Computed values

* quartz (SiO₂) in P3₂21, #154, H–O defect pair (Hᵢ–Oᵢ), charge +1, atom: Si with 4 O at 1.58 to 1.76 Å, 2.5 Å from the defect: PBEsol ΔSCF on r²SCAN geometries (remark: such values missed their lab check; the frozen core may make Si's shifts 10 to 20% too large) core-level Si 2p binding-energy shift (relative to the perfect crystal) 1.60 eV
* slab of Al₀.₂₅Ga₀.₇₅N with Si₃N₄-covered polar faces, Si atom (bonded to 4 N at 1.70 to 1.87 Å; 3.1 Å from the defect's centre; 2.2 Å into the amorphous Si3N4 from the interface at the metal face (0001) of Al0.25Ga0.75N) at an N dangling bond (backed by two Si) (charge +1; 3.5 Å into the amorphous Si3N4 from the interface at the metal face (0001) of Al0.25Ga0.75N) in a stack: r²SCAN ΔSCF on HSE06 geometries (remark: atoms' shifts narrowly missed their lab check; one small model of the interface; the frozen core made Si's shifts 12% too large in test molecules) core-level Si 2p binding-energy shift (relative to the mean line inside the amorphous Si3N4 without the defect) 0.55 eV
* Si4O5N2 on Si(001), Si atom (bonded to 3 Si at 2.36 to 2.41 Å; 2.3 Å from the defect's centre; 3.2 Å into the Si from the interface) at a Si vacancy (charge 0; 1.8 Å into the Si from the interface) in a stack: PBEsol ΔSCF on HSE06 geometries (remark: atoms' shifts narrowly missed their lab check; one small model of the interface; atoms move off their sites; the frozen core made Si's shifts 12% too large in test molecules) core-level Si 2p binding-energy shift (relative to the mean line inside the Si without the defect) -0.77 eV, initial-state part of the Si 2p shift (relative to the mean line inside the Si without the defect) -0.67 eV, final-state (screening) part of the Si 2p shift (relative to the mean line inside the Si without the defect) -0.10 eV
* SiO₂/Si₃N₄ interface, Si atom (bonded to 4 N at 1.74 to 1.80 Å; 6.8 Å into the amorphous Si3N4 from the interface) in a stack: HSE06 ΔSCF (remark: atoms' shifts narrowly missed their lab check; one small model of the interface; the frozen core made Si's shifts 12% too large in test molecules) core-level Si 2p binding-energy shift (relative to the mean line inside the amorphous Si3N4) 0.34 eV